Calculated properties

formula, space group, system, functional, calculated widest gap near the Fermi level [eV], calculated gap between filled and empty levels [eV]
SO3, P21/c, "Te substituting for S, 1 in 8", DD-PBE0, 7.216, 7.216